Computed values

Within WC, WTaP2I2 (P-6m2) is found to have a density of states within about 0.2 eV of the Fermi level of 0.811 states/eV per atom.